Simulation summary

r²SCAN run on V_O + 2 F near the a-HfO₂/a-InGaZn₄O₇ interface, a-HfO₂ side of interface 1, d = 1.0 Å (remark: one site in one model; the defect moves or rebonds away from this site; a lower structure may be missing; not checked against measurements) finished: passivation reaction energy at the midgap Fermi level of amorphous InGaZn₄O₇, chemical potential set by F₂ molecules (negative if exothermic) = -5.14 eV, energy change on passivating with 2 HF and liberating H₂ (negative if exothermic), EF at mid-gap of amorphous InGaZn₄O₇ = 0.50 eV
HSE run on O vacancy plus 2 F near the a-SiO₂/a-InGaZnO₄ heterointerface, model 2, a-InGaZnO₄ side of interface 1, d = 0.5 Å (remark: one site in one model; includes a wider rearrangement of the stack; a lower structure may be missing; not checked against measurements) finished: passivation reaction energy at the midgap Fermi level of amorphous InGaZnO₄, chemical potential set by F₂ molecules (negative if exothermic) = -5.97 eV, energy change on passivating with 2 HF and liberating H₂ (negative if exothermic), EF at mid-gap of amorphous InGaZnO₄ = -0.16 eV